First-principles data

| compound | case | theory | remark | result |
|---|---|---|---|---|
| Mn substituting for Si at the Σ5 (210)[001] symmetric tilt grain boundary in fluorite NiSi<sub>2</sub> | one solute per 1.30 nm² of boundary area | DFT-r2SCAN | not checked against measurements; the cut leaves faces that lie above the crystal's plain ones | Rice-Wang change in work of separation per solute atom, solute at its most stable site on either fracture surface (negative if embrittling) 0.33 eV; Δ(2γ_int), solute at its most stable site on either fracture surface 0.04 J m⁻²; FS segregation energy of the solute from a substitutional site in bulk NiSi<sub>2</sub>, minimum-energy site on either fracture surface (negative = bound) 0.32 eV |
| Sn located at the coincidence interface formed by Ru(0001) and the Al-terminated α-Al<sub>2</sub>O<sub>3</sub>(0001) surface | one solute per 0.76 nm² of interface, lattice-matched at 3:1 surface cells with a 30° twist, mismatch strain of -1.6% and -1.6% taken up by Al<sub>2</sub>O<sub>3</sub> | DFT-PBEsol | the same calculation in r2SCAN missed its lab check; an idealized interface, with no sites tried inside the Al2O3; the cell's two interfaces act on each other across the thin layer; a lower structure may exist; a lower, rearranged form isn't counted | effect of solute on work of separation, per solute atom, Rice-Wang (positive = cohesion-enhancing, negative = embrittling), Ru-side fracture surface carrying the solute -2.61 eV |
| Mn substituting for Si at the coincidence interface of B20 CoSi(001) with Ti-terminated TiN(111) | one solute per 1.15 nm² of interface, lattice-matched at 6:15 surface cells with a 0° twist, mismatch strain of 1.5% and -2.4% taken up by TiN | DFT-r2SCAN | this method missed its lab check; an idealized interface, with no sites tried inside the TiN; r2SCAN probably overstates its magnetism; the host has moments that may be an artifact; the interface was relaxed in a higher electronic state; the conductor would break within itself first | Rice-Wang change in work of separation per solute atom, solute on the TiN fracture surface (negative if embrittling) 2.39 eV; shift in the work of separation per unit interface area due to segregation, for cleavage leaving the solute on TiN 0.33 J m⁻² |
| V at the Mo(110)/TiN(111) coincidence interface with Ti-terminated TiN | one solute per 0.98 nm² of interface, lattice-matched at 14:13 surface cells with a 0.8° twist, mismatch strain of 0.2% and -2.7% taken up by TiN | RPBE | the same calculation in r2SCAN missed its lab check; an idealized interface, with no sites tried inside the TiN | effect of solute on work of separation, per solute atom, Rice-Wang (positive = cohesion-enhancing, negative = embrittling), Mo-side fracture surface carrying the solute -0.12 eV |
| Pb at the Cu(111)/β-Si<sub>3</sub>N<sub>4</sub>(0001) coincidence interface | one solute per 0.50 nm² of interface, lattice-matched at 9:1 surface cells with a 0° twist, mismatch strain of -0.3% and -0.3% taken up by Si<sub>3</sub>N<sub>4</sub> | RPBE | the same calculation in r2SCAN missed its lab check; an idealized interface, with no sites tried inside the Si3N4; the conductor would break within itself first; the fracture surfaces are metastable; includes a transfer of charge that parted faces wouldn't have | Rice-Wang change in work of separation per solute atom, solute on the Si<sub>3</sub>N<sub>4</sub> fracture surface (negative if embrittling) -1.38 eV |
| Sn at the coincidence interface of Ir(111) with Ti-terminated TiN(111) | one solute atom per 1.02 nm², matched at 16:13 surface cells, rotated by 13.9°, TiN strained by 0.8% and 0.8% | RPBE | the same calculation in r2SCAN missed its lab check; an idealized interface, with no sites tried inside the TiN; the conductor would break within itself first | effect of solute on work of separation, per solute atom, Rice-Wang (positive = cohesion-enhancing, negative = embrittling), Ir-side fracture surface carrying the solute -1.83 eV |
| Mg substituted on the Co sublattice at the Si-terminated CoSi<sub>2</sub>(111) ‖ Ta-terminated WC-type TaN(0001) coincidence interface | one solute per 0.86 nm² of interface, lattice-matched at 7:12 surface cells with a 10.9° twist, mismatch strain of -2.2% and -2.2% taken up by TaN | RPBE | the same calculation in r2SCAN missed its lab check; an idealized interface, with no sites tried inside the TaN; the conductor would break within itself first | Rice-Wang change in work of separation per solute atom, solute on the CoSi<sub>2</sub> fracture surface (negative if embrittling) -0.97 eV |
| hcp Ru Σ13 (31-40)[0001] symmetric tilt grain boundary containing Cr | one solute per 0.83 nm² of boundary area | DFT-PBEsol | only its sign in r2SCAN was checked against measurements | Rice-Wang change in work of separation per solute atom, solute at its most stable site on either fracture surface (negative if embrittling) 0.52 eV |
| W substituting for Ru at the coincidence interface of RuAl(110) with Si-terminated 3C-SiC(111) | one solute atom per 1.64 nm², matched at 13:20 surface cells, rotated by 16.1°, SiC strained by 0.8% and -1.3% | DFT-PBEsol | the same calculation in r2SCAN missed its lab check; an idealized interface, with no sites tried inside the SiC | Rice-Wang change in work of separation per solute atom, solute on the RuAl fracture surface (negative if embrittling) -0.69 eV |
| interstitial B at the coincidence interface of Si-terminated CoSi2(111) with N-terminated wurtzite AlN(000-1) | one solute per 1.10 nm² of interface, lattice-matched at 9:13 surface cells with a 13.9° twist, mismatch strain of 0.7% and 0.7% taken up by AlN | RPBE | the same calculation in r2SCAN missed its lab check; an idealized interface, with no sites tried inside the AlN; it's nearly two separate defects in one place; may depend strongly on the coverage; on the faces it's nearly two separate defects; the conductor would break within itself first; includes a transfer of charge that parted faces wouldn't have | Rice-Wang change in work of separation per solute atom, solute on the AlN fracture surface (negative if embrittling) -3.38 eV |
| Mn substitution for Ti at the (131) TB of C54 TiSi<sub>2</sub> | one solute atom per 0.73 nm², Miller indices for the setting with short a, intermediate b and long c | DFT-PBEsol | not checked against measurements | Rice-Wang change in work of separation per solute atom, solute at its most stable site on either fracture surface (negative if embrittling) -0.10 eV |
| substitutional Cu at the Al site of the Σ5 (210)[001] symmetric tilt grain boundary in CsCl-type NiAl | one solute per 0.73 nm² of boundary area | RPBE | not checked against measurements | Rice-Wang change in work of separation per solute atom, solute at its most stable site on either fracture surface (negative if embrittling) -0.29 eV |